DFT results

[rSCAN] Ta3WSe8 (Cmmm, orthorhombic): density of states within about 0.4 eV of the Fermi level = 0.560 states/eV per atom
[DFT (PBEsol)] HfNb2N3 (P-3m1, trigonal), in the unit cell of TiNb2N3: density of states within about 0.2 eV of the Fermi level = 0.368 states/eV per atom